Calculations on a single Cr adatom on bare MgO(100) with r2SCAN+rVV10 yield a distance to the closest O atom at the transition state for the easiest surface hop of 2.79 angstrom, an elevation above the unadsorbed surface's outermost atom at the activated state of the easiest hop of 2.41 angstrom, a Bader charge at the transition state of the lowest-barrier hop of 0.01 e and an absolute Hirshfeld spin moment of the adatom at the saddle point of the easiest hop of 5.54 μ_B.

With r2SCAN+rVV10, we obtain for a single Hf adatom on bare α-Al2O3(0001) (remark: the adatom is metastable, as it's lower once it enters or rearranges the surface) a closest O separation at the energetically most favourable adsorption site of 2.00 angstrom, a height h at the preferred adsorption site, above the top atom of the clean surface of 1.31 angstrom, a Bader partial charge at the energetically preferred site of 1.44 e and a Hirshfeld spin moment (absolute value) of the adsorbed atom at its global-minimum adsorption site of 0.00 μ_B.